InGaZnO$_4$ (amorphous), reaction Zn-O + H2 → Zn-H + H-O of one molecule with one Zn-O bond, at one 2.05 Å bond picked for a low transition state, with the attacked Zn bonded to 4 O, and the leaving O to 2 Ga and 2 Zn at angles of 99°, 113° and 126° to the bond, with the molecule beside it, before it reacts
functional: r2SCAN+rVV10
remark: a learned potential made the glass
separation between the Zn under attack and the departing O: 2.06 angstrom
r(Zn_attacked–H_mol) for the molecule's attacking atom: 2.46 angstrom
H···H distance (attacking atom of the molecule to transferred atom): 0.76 angstrom
distance between the leaving O and the transferred H: 3.31 angstrom

uncovered (0001) face of ruthenium, band of the O-C stretch of CH3 bonded to O (one mode per cell) at the reacting site before the step OMe* → H2C=O* + H* (earlier: OMe is adsorbed alone), simulation cell of 1.0 nm²
functional: r2SCAN+rVV10
remark: not checked against measurements
infrared band strength per cell for out-of-plane polarisation: 56 km/mol

clean Rh(111) single-crystal surface, ordered monolayer of the alkyne C10H18 (R-C≡CH → RCC* + ½ H2, R = octyl)
functional: r2SCAN+rVV10 on rev-vdW-DF2 geometries
remark: not checked against measurements; a small difference, which magnifies errors
reaction energy per additional molecule as coverage goes from 4.02 to 4.60 nm⁻² (negative if favourable): -2.3 eV
reaction energy per additional molecule as coverage goes from 4.60 to 5.36 nm⁻² (negative if favourable): -2.3 eV

bare AlAs(001)-c(4×4)β, reaction PH2C(CH3)3(g) → PHC(CH3)3* + H* (dissociative adsorption) at the two atoms of one dimer (bare As and bare As), block-centre dimer, cell 1.28 nm²
functional: r2SCAN+rVV10
remark: not checked against measurements; other bonds change too
energy of reaction from isolated reactants to product: 0.91 eV

rhombohedral Bi2Se3 (R-3m), Zn on Bi's site
functional: DD-RSH-CAM
nearest-neighbour Zn–Se distance, charge state -1: 2.44 angstrom
Δr(Zn) from the lattice site, q = -1: 1.02 angstrom

CHC(O)CHC(CH)O* dissociation to CHC(O)CC(CH)O* + H* at the (100) surface of iridium
functional: harmonic transition-state theory on r2SCAN+rVV10//rev-vdW-DF2
remark: the same calculation in rev-vdW-DF2 missed its lab check on barriers; the barrier may be far too high, as the top wasn't joined to the reactant; no saddle, as the path falls straight to the products
log10(k$_f$/s⁻¹) at 200 °C: 8.4
log10(k$_f$/s⁻¹) at 300 °C: 9.5
log10(k$_f$/s⁻¹) at 400 °C: 10.3
log10 of the reverse rate constant in s⁻¹ at 300 °C, per site at unit coverages: 3.9

quartz (silica) (#154), H–S defect pair (H$_{\mathrm{i}}$–S$_{\mathrm{O}}$), charge 0, spin 1/2, about C1 symmetry, nucleus: S with 2 Si at 2.08 to 2.09 Å and 1 H at 2.21 Å, part of the defect, 2.21 Å from the atom with the most spin
functional: HSE06
remark: this charge is never the stable one
net spin within the atom's Voronoi cell: 0.153 electrons
integrated s spin density inside the atomic PAW sphere: 0.007 electrons
N$_p$↑ − N$_p$↓ in the atom's PAW sphere: 0.093 electrons
integrated d spin density inside the atomic PAW sphere: 0.004 electrons

Si$_{0.5}$Ge$_{0.5}$(100)-2×1 with 1 ML of H (one on every dimer atom), O atom (in C9H21O3Ti; bonded to C and Ti; one of 3 alike) of the adsorbed product of the step Si-H* + Ti(OiPr)4 → Si-Ti(OiPr)3* + iPrOH, θ = 0.82 nm⁻²
functional: HSE06 ΔSCF on r2SCAN+rVV10 geometries
remark: its lab check passed, but had no case like this; one random arrangement of the alloy; the product may have lower forms
O 1s BE (vs. E$_{vac}$ of the adsorbate-free surface, one-point calibration to experiment): 536.03 eV